Crystal  Space group  Case  Method  Remark  Result
amorphous In-Zn-O with In:Zn = 1:3  -  Zn atom (bonded to 4 O at 1.92 to 2.04 Å), pristine structure from quench run 2  HSE06 on r2SCAN geometries  such values missed their lab check; a learned potential made the glass  ⁶⁷Zn quadrupole coupling C_Q (eQV_zz/h) -20.7 MHz
gas-phase protolysis Ir(EtCp)(cod) + N2H4 → Ir(NH2NH)(cod) + EtCpH  -  EtCpH: 1-ethylcyclopentadiene, cod: 1,5-cyclooctadiene  ωB97M-V//ωB97X-D3(BJ)  this method missed its lab check on activation energies; the saddle lies below the separated products  activation enthalpy at 298 K relative to the separated reactants on the singlet surface 136.6 kJ/mol
free pair of neutral yttrium and tantalum atoms  -  lowest-lying state found, central collision (b = 0), energy in the centre-of-mass frame  scalar-relativistic CCSD(T)  not checked against measurements  distance of closest approach r_0 at E = 300 eV 0.937 Å; distance of closest approach r_0 at E = 1000 eV 0.695 Å; distance of closest approach r_0 at E = 3000 eV 0.514 Å
C-type Y₂O₃  -  F_O–N_O, lowest-energy configuration for each charge state  DD-r2SCAN  not checked against measurements  P_min (q = 0), lowest principal value of the elastic dipole tensor P_ij (P > 0 for expansion) 2.3 eV; second-largest principal component of the elastic dipole tensor for charge state 0 (positive if the defect expands the lattice) 3.3 eV; maximum eigenvalue of the elastic dipole tensor P_ij for q = 0 (positive = expansive) 5.5 eV
polar orthorhombic (Pca21) Hf₀.₅Zr₀.₅O₂ with Y on 6.25% of the cation sites and F on 3.12% of the anion sites  -  zero pressure, single Hf₁₅Zr₁₅Y₂O₆₂F₂ SQS realization, lowest switching path found with all atoms free to move independently, 32 f.u.  HSE06 on r2SCAN+rVV10 geometries  not checked against measurements  polarization switching barrier 57.9 meV per formula unit
amorphous In-Zn-O with In:Zn = 1:1  -  In atom (bonded to 6 O; to 5 O without the defect; 2.64 Å from the defect) at interstitial H (charge -1; as a hydroxyl; nearest metals Zn at 2.5 Å, Zn at 2.5 Å, Zn at 2.6 Å, In at 2.6 Å and In at 2.6 Å)  HSE06 on r2SCAN geometries  such values missed their lab check, which had only other elements; a learned potential made the glass; metals trap two of the electrons, and in HSE06 such forms are almost never as stable as charge +1; the sign means little, as η is near 1  indium-115 quadrupolar coupling C_Q 86 MHz
H₂O₂ precursor or reactant on an unpassivated monoclinic HfO₂(1̄11) surface  -  undissociated, 0.76 molecules/nm²  RPBE-D3//r2SCAN+rVV10  at best metastable, as a reacted form is lower in r2SCAN+rVV10  ΔE_ads (negative means binding) -1.16 eV
4H-SiC  -  B_C–Oᵢ, 4H polytype, charge +1, Cs symmetry, local vibrational mode: the 3rd highest of 4, mainly a stretch of Si-O, in a phonon gap  DFT (r2SCAN)  its lab check passed, but had no case like this  harmonic ¹⁶O → ¹⁸O isotope shift for the defect O atom -5.3 cm^-1; ¹¹B→¹⁰B isotope shift of the harmonic frequency for the defect's B atom 0.7 cm^-1; isotope shift of the harmonic wavenumber (¹³C in place of ¹²C at a nearby C) -8.8 cm-1
Co  P6₃/mmc  (0001) cleavage through a layer of substitutional Ga on Co sites, 4.78 Ga atoms/nm² (1 per 4 primitive surface cells), charge-neutral supercell, cleaved between atomic layers 1.98 Å apart  DFT-PBEsol  -  unrelaxed separation energy at an opening displacement of 0.25 Å 0.387 J m⁻²; unrelaxed separation energy at an opening displacement of 0.45 Å 0.985 J m⁻²; unrelaxed separation energy at an opening displacement of 0.52 Å 1.212 J m⁻²; unrelaxed separation energy at an opening displacement of 0.65 Å 1.633 J m⁻²; unrelaxed separation energy at an opening displacement of 0.9 Å 2.375 J m⁻²; unrelaxed separation energy at an opening displacement of 1.4 Å 3.436 J m⁻²
C15 ZrZn2  Fd-3m  -  r2SCAN+rVV10//rev-vdW-DF2  not checked against measurements  harmonic formation enthalpy at 298 K -0.391 eV/atom
gas-phase dissociative electron attachment e⁻ + SiCpH3 → SiH3⁻ + Cp  -  -  CCSD(T)//ωB97X-D3(BJ)  not checked against measurements  thermochemical reaction threshold ΔE(0 K) 1.64 eV
O⁻ production by DEA to gas-phase HNCO with HNC as the neutral fragment  -  parent molecule: isocyanic acid  CCSD(T)//ωB97X-D3(BJ)  not checked against measurements  thermochemical reaction threshold ΔE(0 K) 4.26 eV
CH₃CH(CH₃)NC(CH₃)NC(CH₃)CH₃(ads) → CH₃CH(CH₃)NC(CH₃)NC(CH₂)CH₃(ads) + H(ads) on NiAl(110) with mixed Al/Ni termination  -  -  harmonic transition-state theory on RPBE//rev-vdW-DF2  the reactant is unbound in this method, so this means little  200 °C forward rate constant, log10(k/s⁻¹) 5.5; 300 °C forward rate constant, log10(k/s⁻¹) 6.8; 400 °C forward rate constant, log10(k/s⁻¹) 7.8
aqueous [Ti(C6H6NO6)(OH)(H2O)]  -  octahedral, singlet, ligand bound by 1 amine N and 3 carboxyl O; ligand, in any protonation state: nitrilotriacetate  ωB97M-V/SMD//B3LYP-D4 with 12 explicit outer waters  -  total intrinsic atomic orbital (IAO) charge on the outer waters 0.10 e
decomposition of the SiH adsorbate to H and Si adatoms on iridium (211)  -  -  harmonic transition-state theory on optB88-vdW//rev-vdW-DF2  the same calculation in rev-vdW-DF2 missed its lab check on barriers  200 °C forward rate constant, log10(k/s⁻¹) 10.4; 300 °C forward rate constant, log10(k/s⁻¹) 10.9; 400 °C forward rate constant, log10(k/s⁻¹) 11.2; log10(k_rev/s⁻¹) at 300 °C, per site at unit coverages 7.8
amorphous InGaZnO₄ quenched at 270 K/ps  -  O atom (bonded to 1 Ga and 2 Zn; to 1 Ga and 3 Zn without the defect; 2.46 Å from the defect) at an O vacancy (charge 0; the missing O was bonded to 1 In and 2 Ga; nearest metals Ga at 1.7 Å, In at 2.0 Å, Ga at 2.1 Å, Ga at 3.0 Å and Zn at 3.3 Å)  HSE06 on r2SCAN geometries  such values missed their lab check; a learned potential made the glass; the sign means little, as η is near 1  ¹⁷O quadrupole coupling C_Q (eQV_zz/h) 4.23 MHz